DFT results

At the r2SCAN+rVV10 level, Sr2ScGaTe5 (space group Cmc2_1) shows a splitting of the top two valence bands of 0.00 eV.